- monoclinic Na6AsPS8 [Pm, #6], uniaxial strain ε = +1% along [001]: r2SCAN average volume per atom 26.3 A^3/atom
- trigonal Nb2Re2S5Te3 [P3m1, #156], under biaxial strain of -1% in the (0001) plane: r2SCAN+D3(BJ) computed band gap 0.00 eV
- MnIrCoGe [F-43m]: optB88-vdW density of states within about 0.2 eV of the Fermi energy 0.275 states/eV per atom, mean magnitude of the group velocity on the Fermi surface 5.576 10⁵ m/s, spin polarization ratio near the Fermi energy 97.07 %, maximum atom-resolved spin moment 3.295 μB
- tetragonal yttrium orthovanadate [I41/amd, #141]: PBEsol E_f -3.13 eV atom⁻¹